Calculated properties

amorphous InGaZnO₄, In atom (with a share of the trapped electrons; neighbours O at 2.14, 2.17, 2.18 and 2.23 Å; nearest metal In at 2.70 Å; 1.75 Å from the defect) at an O vacancy (charge 0; the missing O was bonded to 2 In and 1 Zn; nearest metals In at 1.8 Å, In at 1.8 Å, Zn at 2.9 Å, Zn at 3.4 Å and Ga at 3.6 Å)
functional: HSE06 on r2SCAN geometries
remark: such values missed their lab check, which had only other elements; a learned potential made the glass
¹¹⁵In quadrupole coupling C_Q (eQV_zz/h): -168 MHz
electric field gradient asymmetry parameter: 0.49

CH₃C(O)₂CHC(C)O* → CH₃C(O)₂CC(C)O* + H* on Mo(110)
functional: harmonic transition-state theory on RPBE//rev-vdW-DF2
base-10 logarithm of the forward reaction rate constant in s⁻¹ at 200 °C: 0.1
base-10 logarithm of the forward reaction rate constant in s⁻¹ at 300 °C: 2.4
base-10 logarithm of the forward reaction rate constant in s⁻¹ at 400 °C: 4.1
log10 of the backward rate constant in site⁻¹ s⁻¹ at 300 °C and unit coverages: 2.9

orthorhombic Pbcn HfO₂, film constrained in plane to the (001) net of the polar phase, biaxially strained by +1%, in its own energetically favored orientation
functional: r2SCAN+rVV10
mean Hf charge state from Bader partitioning, positive for electron loss: 2.75 e
mean O charge state from Bader partitioning, positive for electron loss: -1.37 e

amorphous SiO₂ with 4.1×10¹⁴ OH/cm², reaction O-[C5H13O2Si]* + MoOCl4 → O-MoCl4(O[C5H13O2Si])* at a full inhibitor layer of trimethoxy(propyl)silane (bound by Si(nPr)(OMe)3 + H* → SiC5H13O2* + CH4O; 2.8 per nm²), less one molecule per cell,, 1.45 nm² surface unit cell
functional: optB88-vdW//r2SCAN+rVV10
remark: not checked against measurements; one patch of a glass that a learned potential made; the slab has a lower form
reaction energy from the separated reactants to the adsorbed products: -0.21 eV

Si-O hydrolysis aided by H₂PO₄⁻ (aqueous, SiO₂ modeled as the cluster Si(OSiH₃)₂(OH)-OSiH₃), 3 added explicit waters, c(etchant) = 1 mol/L, along the associative path
functional: ωB97M-V/SMD//B3LYP-D4
remark: this method missed its lab check
Gibbs energy ΔG of the post-reactive complex relative to the reactants at infinite separation (25 °C): 30.4 kJ/mol

I₃OW (Pnnm)
functional: optB88-vdW//rev-vdW-DF2
remark: not checked against measurements; open d shells are described poorly without a U
harmonic free energy of formation at 200 °C from solid W and O₂ gas at 1 bar and I2 gas at 1 bar: -0.701 eV atom⁻¹
harmonic free energy of formation at 300 °C from solid W and O₂ gas at 1 bar and I2 gas at 1 bar: -0.636 eV atom⁻¹
harmonic free energy of formation at 400 °C from solid W and O₂ gas at 1 bar and I2 gas at 1 bar: -0.572 eV atom⁻¹

clean (0001) facet of Ru, reaction [C6H5N]H* + HfCpCl3 → [C6H5N]Hf(C5H5)Cl2* + HCl (HfCpCl3 = trichloro(cyclopentadienyl)hafnium) at a full inhibitor layer of aniline (bound by aniline → C6H6N* + ½ H2; 1.9 per nm²), surface cell area 1.57 nm², p = 10 Pa
functional: transition-state theory on rev-vdW-DF2//r2SCAN+rVV10
remark: not checked against measurements; a higher saddle may lie on the way; from a constrained structure, not a true saddle; other bonds change too; the true top may be higher; with estimated vibrations
log10(r_net / s⁻¹) per site at 150 °C, competing reactions neglected: -7.2
log10(r_net / s⁻¹) per site at 250 °C, competing reactions neglected: -3.4
log10(r_net / s⁻¹) per site at 350 °C, competing reactions neglected: -0.7

gaseous Sn(CH2tBu)Cl3, name: trichloro(neopentyl)tin
functional: ωB97M-V//ωB97X-D3(BJ)
Cl-centred 3p character of the orbital holding the additional electron in the structurally relaxed anion: 34 %
Sn-centred 5s character of the orbital holding the additional electron in the structurally relaxed anion: 27 %
Sn-centred 5p character of the orbital holding the additional electron in the structurally relaxed anion: 25 %
C-centred 2p character of the orbital holding the additional electron in the structurally relaxed anion: 8 %
root-mean-square radius of the excess electron's orbital at the optimized anion geometry: 2.3 Å

layered hexagonal (held flat) AlN with In on 8.33% of the cation sites, with the dopants filling whole columns along c, stress-free, Al44In4N48 cell
functional: DFT-LDA
remark: not checked against measurements
ΔE vs. wurtzite (B4): 255.7 meV per formula unit

Si₂₈B₂₄N₅₄C₈H₁₀ model of amorphous SiBCN with 8 at.% hydrogen, reaction B-N + HF → B-F + H-N of one molecule with one B-N bond, at a 1.51 Å bond chosen as representative, where the B under attack is bound to 2 N and 1 C and the departing N to 1 B and 2 Si, that N having back bonds at 124° and 140° to the bond
functional: r2SCAN on r2SCAN+rVV10 geometries
remark: the same calculation in r2SCAN+rVV10 missed its lab check on reaction energies; the glass is a bond-switching model; this glass's gap and easiest reactions may be those of defects; the attacked bond doesn't fully break
energy of reaction from the separated gas molecule and glass, negative when energetically favored: -0.70 eV

AlH₂Cl* → AlHCl* + H* on Ir(111)
functional: optB88-vdW//rev-vdW-DF2
remark: the same calculation in rev-vdW-DF2 missed its lab check
transition-state energy referenced to the vapor-phase reactant: -3.80 eV

otherwise H-passivated Si(001)-(2×1) surface, band of the antisymmetric Si-H stretch of SiH2 bonded to Cl and Ge (one mode per cell) at the reacting site after the step SiH2Cl2(g) → SiH2Cl* + Cl* (at the two atoms of one dimer (bare Si and bare Ge)), 2.4 nm² supercell
functional: rev-vdW-DF2
remark: the product may have lower forms
d_avg of the bonds involved in the stretching mode: 1.496 Å

alpha-alumina, nearest-neighbor v_{O}–v_{O} pair, charge +1, spin 1/2, about Ci symmetry, nucleus: Al with 5 O at 1.84 to 1.95 Å, with the most spin, mean of 2 alike
functional: HSE
remark: the isotropic part lacks core polarization
²⁷Al Fermi contact coupling A_iso: 139 MHz
²⁷Al anisotropic hyperfine constant b (A∥ = a + 2b): 11.4 MHz

copper (Fm-3m), Hf in solid solution
functional: r²SCAN
remark: this method missed its lab check on differences between solutes
activation energy for vacancy-mediated diffusion at equilibrium, referenced to the most stable site: 1.63 eV

gaseous HNsBu2, name: di-sec-butylamine
functional: binary-encounter-Bethe (BEB) theory on Hartree-Fock orbitals with an ωB97M-V threshold
maximum of the total ionization cross section σ_ion(E) for electron collisions: 23.5 Å²

splitting of surface-bound SiH₂Cl₂ into surface-bound SiHCl₂ and H on the Ni/Si-terminated (111) face of NiSi already carrying 2.6 adsorbed silicon atoms per square nanometer, 1.16 nm² surface supercell
functional: harmonic transition-state theory on rev-vdW-DF2
remark: this method missed its lab check on clean surfaces' barriers
base-10 logarithm of the forward reaction rate constant in s⁻¹ at 200 °C: 8.7
base-10 logarithm of the forward reaction rate constant in s⁻¹ at 300 °C: 9.2
base-10 logarithm of the forward reaction rate constant in s⁻¹ at 400 °C: 9.5
log10 of the backward rate constant in site⁻¹ s⁻¹ at 300 °C and unit coverages: 3.8
log10 of the reaction probability per gas-surface collision at 300 °C: -3.4

perovskite-phase SrTiO₃ with Zn occupying 1 of the Sr sites in 8 formula units, stress-free, space group Amm2, pseudocubic axes a ≤ b ≤ c
functional: GGA-PBEsol
remark: not checked against measurements; the cell is polar, so this may be a frozen ferroelectric's response; omits the quantum motion that keeps real SrTiO3 non-polar; includes local shifts around the defects
formal-charge ionic polarization: 30.2 μC cm⁻²